{"compound": "monoclinic C16H21N3", "space_group": "Cc", "method": "HSE06", "theoretical minimum vertical gap between the valence and conduction bands [eV]": 4.34, "theoretical band-gap energy (incl. SOC) [eV]": 4.30}
{"compound": "MnFeAlS4", "space_group": "P4122", "method": "r2SCAN", "theoretical minimum vertical gap between the valence and conduction bands [eV]": 0.06}
{"compound": "orthorhombic Ba5PuN4H2", "space_group": "Amm2", "method": "HSE06", "theoretical minimum vertical gap between the valence and conduction bands [eV]": 2.12}
{"compound": "Cs2ZnBr4", "space_group": "P21/m", "method": "HSE06", "theoretical minimum vertical gap between the valence and conduction bands [eV]": 5.02, "theoretical band-gap energy (incl. SOC) [eV]": 4.94}
{"compound": "triclinic C4H6O2S4", "space_group": "P-1", "method": "HSE06", "theoretical minimum vertical gap between the valence and conduction bands [eV]": 4.66, "theoretical band-gap energy (incl. SOC) [eV]": 4.60}
{"compound": "tetragonal KCdSb", "space_group": "P4/nmm", "method": "r2SCAN+rVV10", "theoretical minimum vertical gap between the valence and conduction bands [eV]": 0.07, "theoretical band-gap energy (incl. SOC) [eV]": 0.00}
{"compound": "orthorhombic Zn2(TeO3)Cl2", "space_group": "Pccn", "method": "r2SCAN+rVV10", "theoretical minimum vertical gap between the valence and conduction bands [eV]": 4.08, "theoretical band-gap energy (incl. SOC) [eV]": 3.98}
{"compound": "LuPS4", "space_group": "P-1", "method": "HSE06", "theoretical minimum vertical gap between the valence and conduction bands [eV]": 3.19, "theoretical band-gap energy (incl. SOC) [eV]": 3.03}
{"compound": "K2V2O5", "space_group": "C2/m", "method": "HSE06", "theoretical minimum vertical gap between the valence and conduction bands [eV]": 3.38}
{"compound": "trigonal ordered Mg0.5Cd0.5Te", "space_group": "P3m1", "method": "HSE06", "theoretical minimum vertical gap between the valence and conduction bands [eV]": 1.89, "theoretical band-gap energy (incl. SOC) [eV]": 1.52, "theoretical minimum vertical band gap in the presence of SOC [eV]": 1.60}
{"compound": "orthorhombic Rb2RhS2", "space_group": "Immm", "method": "HSE06", "theoretical minimum vertical gap between the valence and conduction bands [eV]": 1.39}
{"compound": "monoclinic Pb2CuBr5", "space_group": "C2/c", "method": "r2SCAN+rVV10", "theoretical minimum vertical gap between the valence and conduction bands [eV]": 1.23, "theoretical band-gap energy (incl. SOC) [eV]": 0.96}